{"formula": "Ga₅InP₆", "sg": "#25", "case": "aluminum dopant on a gallium site (site 1 of 3), doped with 5% aluminum", "xc": "DD-PBE0+SOC", "remark": "doubtful: differences from other cells or methods may come from unequal k-meshes, smearings or other settings", "computed largest energy gap near the Fermi level [eV]": 2.041, "computed energy gap between occupied and unoccupied states [eV]": 2.041}
{"formula": "AlGaZn₂Ca", "sg": "#44", "xc": "mBEEF", "computed band gap [eV]": 0.00}
{"formula": "TaMoFe4", "sg": "P-3m1", "xc": "DFT-HSE06", "remark": "doubtful: it includes the strain energy of another functional's geometry", "E_f [eV atom⁻¹]": 0.26}
{"formula": "In4Ga2AsSb5", "sg": "P3m1", "case": "Pb substituting for In (site 2 of 4), 1 in 12", "xc": "DFT-PBEsol", "remark": "doubtful", "substitution energy [eV]": 0.82}
{"formula": "RhRuZr₄", "sg": "#123", "case": "neutral zirconium-on-rhodium antisite, 24-atom host supercell", "xc": "DFT-PBEsol", "DOS within ~0.4 eV of E_F [states/eV per atom]": 0.973}
{"formula": "SnAg₂Te₃", "sg": "#43", "xc": "DFT-HSE06", "computed largest energy gap near the Fermi level [eV]": 0.536, "computed energy gap between occupied and unoccupied states [eV]": 0.275, "lab value": "SnAg2Te3 (phase not stated): band gap 0.08 eV (thermal gap, transport)"}
{"formula": "IrTaSi (001) surface", "sg": "#62", "case": "7.3-Å-thick slab", "xc": "DFT-r2SCAN", "surface formation energy [J/m2]": 2.99}
{"formula": "Mo₆Nb₅Ti", "sg": "#71", "xc": "PET-MAD-S 1.6 (machine-learned potential)", "cell volume per atom [Å3/atom]": 16.8}
{"formula": "Sc₂LaNO₂ (11-20) surface", "sg": "#164", "case": "4.8-Å-thick slab", "xc": "DFT-PBEsol", "DOS within ~0.2 eV of E_F [states/eV per atom]": 0.527}
{"formula": "indium titanate", "sg": "#63", "case": "neutral oxygen vacancy defect (4-fold site), supercell size: 32 atoms, reference: pure elements", "xc": "DFT-r2SCAN", "formation enthalpy [eV]": 4.15}
{"formula": "titanium(IV) telluride", "sg": "#166", "case": "neutral tellurium-on-titanium antisite, 36-atom host supercell", "xc": "DFT (LDA)", "DOS within ~0.4 eV of E_F [states/eV per atom]": 0.530}
{"formula": "Cd₅MgS₆", "sg": "#146", "case": "copper dopant on a cadmium site (site 3 of 3), 1 out of 20", "xc": "PET-OMat-S (machine-learned potential)", "substitution energy [eV]": 1.26}
{"formula": "Au₄Pd₄RuBa₃", "sg": "#3", "xc": "HISS+SOC", "DOS within ~0.4 eV of E_F [states/eV per atom]": 0.295}
{"formula": "Pt3Ag5", "sg": "P4/mmm", "case": "(110) surface, 5.9 Å film", "xc": "DFT-r2SCAN", "computed band gap [eV]": 0.00}
{"formula": "GaCu₂Ni₃", "sg": "#65", "case": "neutral gallium-on-copper antisite, supercell size: 36 atoms, reference: pure elements", "xc": "DFT-r2SCAN", "formation enthalpy [eV]": -1.11}
{"formula": "Cu₃Pt", "sg": "#221", "xc": "MEAM (force field)", "cell volume per atom [Å3/atom]": 12.7}